DFT results

Y2CdSe4 (space group I41/amd), S substituting for Se, 1 in 16 / PBEsol / a-axis length 8.193 Å / c 11.57 Å / average nearest-neighbor distance at the 4-coordinate dopant site 2.688 Å / relative change in volume per atom -0.798 %
L21 Co2MnGa, point defect Cr_Mn, on 1 of 8 sublattice sites / r2SCAN / a-axis length 5.680 Å / average nearest-neighbor distance at the 8-coordinate dopant site 2.445 Å / relative change in volume per atom 0.010 %